Calculated properties

DFT (LDA) gives Fr2K2OBrCl in No. 107 an ω_max(Γ) of the simulation cell of 279.9 cm⁻¹ and a mixing energy relative to Fr2K2OBr2 and Fr2K2OCl2 in the I4/mmm structure of 1.641 meV atom⁻¹.

DFT (r2SCAN) predicts that NaInSe2 in No. 122 has an ω_max(Γ) of the simulation cell of 217.2 cm⁻¹.

DFT-PBEsol gives rutile TiO2 an ω_max(Γ) of the simulation cell of 795.1 cm⁻¹.

MACE-MPA-0+D3(BJ) (machine-learned potential) predicts that NbOI2 in No. 12 has an ω_max(Γ) of the simulation cell of 339.6 cm⁻¹.

DFT (LDA) predicts that cubic antiperovskite Sr3GeO in Pm-3m has an ω_max(Γ) of the simulation cell of 374.2 cm⁻¹.

PET-OMat-S (machine-learned potential) predicts that ordered Hg0.25Cd0.75O in No. 47 (lattice parameters set to MnCd3O4 values) has an ω_max(Γ) of the simulation cell of 430.8 cm⁻¹.

hybrid DFT (HSE06) predicts that RbTlGeCl5Br in Imm2 has an ω_max(Γ) of the simulation cell of 310.1 cm⁻¹ and a mixing energy relative to Rb2GeCl5Br and Tl2GeCl5Br in the I4mm structure of 0.293 meV atom⁻¹.

MACE-MPA-0 (machine-learned potential) gives LaCePt2In6 in No. 38 an ω_max(Γ) of the simulation cell of 197.1 cm⁻¹.

DFT (r2SCAN) gives SrCaHgGe in I-4m2 an ω_max(Γ) of the simulation cell of 177.3 cm⁻¹ and a mixing energy relative to Sr2HgGe and Ca2HgGe in the Fm-3m structure of 12.11 meV atom⁻¹.

DFT-PBEsol gives HgCd2Se3 in No. 9 an ω_max(Γ) of the simulation cell of 189.1 cm⁻¹.

DFT (r2SCAN) predicts that Au2In5Sn3 in P1 has an ω_max(Γ) of the simulation cell of 138.9 cm⁻¹.

DFT-PBEsol gives CaFeOS in No. 36 an ω_max(Γ) of the simulation cell of 572.0 cm⁻¹ and a largest local magnetic moment (spin contribution) of 2.579 μ_B.

DFT (r2SCAN) gives ScBi2SbS6 in No. 1 an ω_max(Γ) of the simulation cell of 355.7 cm⁻¹ and a mixing energy relative to ScBi3S6 and ScSb3S6 in the R-3 structure of 3.213 meV atom⁻¹.

HSE06+D3 gives Si4Se7S in P3m1 an ω_max(Γ) of the simulation cell of 502.8 cm⁻¹ and a mixing energy relative to SiS2 and SiSe2 in the P-3m1 structure of 7.366 meV atom⁻¹.

PET-MAD-S 1.6 (machine-learned potential) gives NiS in No. 225 an ω_max(Γ) of the simulation cell of 307.1 cm⁻¹.

HSE06+D3(BJ) gives AlGaSe4 in P1 an ω_max(Γ) of the simulation cell of 444.4 cm⁻¹ and a mixing energy relative to GaSe2 and AlSe2 in the P-1 structure of 1.053 meV atom⁻¹.

hybrid DFT (HSE06) gives MnTiF6 in No. 2 an ω_max(Γ) of the simulation cell of 661.9 cm⁻¹ and a largest local magnetic moment (spin contribution) of 4.475 μ_B.

DFT-PBEsol gives SrAs2O6 in P-31m an ω_max(Γ) of the simulation cell of 726.7 cm⁻¹.

HSE06+D3 predicts that ordered Zn0.25Cd0.75At2 in No. 164 has an ω_max(Γ) of the simulation cell of 127.5 cm⁻¹ and a mixing energy relative to CdAt2 and ZnAt2 in the P-3m1 structure of 4.804 meV atom⁻¹.

DFT-PBEsol predicts that MoN2 in No. 181 has an ω_max(Γ) of the simulation cell of 1116 cm⁻¹.

r2SCAN+D3(BJ)-ATM gives Rb2MgCl4 in No. 139 an ω_max(Γ) of the simulation cell of 291.8 cm⁻¹.

SOGGA gives CoPtSi4 in P4/mmm an ω_max(Γ) of the simulation cell of 452.1 cm⁻¹.

DFT-PBEsol predicts that antifluorite Na2Se has an ω_max(Γ) of the simulation cell of 181.0 cm⁻¹.

rVV10 predicts that GeS2 in P21/c has an ω_max(Γ) of the simulation cell of 398.3 cm⁻¹.